Computed values

## AlN(0001), with NH2 on three in four of the top Al atoms and NH3 on the rest, carrying the product of Ru(tmm)(CO)3 → Ru(tmm)(CO)2* + CO, H2 adsorbed, supercell area of 1.00 nm²
transition-state theory on optB88-vdW//r²SCAN+rVV10 results
remark: not checked against measurements; the polar slab has an unscreened field; the precursor's own reaction is doubtful
Arrhenius activation energy for molecular desorption (250 °C): 0.02 eV
common logarithm of k_des in s⁻¹ for the molecularly adsorbed species leaving intact at 150 °C: 11.9
common logarithm of k_des in s⁻¹ for the molecularly adsorbed species leaving intact at 250 °C: 12.0
common logarithm of k_des in s⁻¹ for the molecularly adsorbed species leaving intact at 350 °C: 12.0
common logarithm of k_des in s⁻¹ for the molecularly adsorbed species leaving intact at 450 °C: 12.0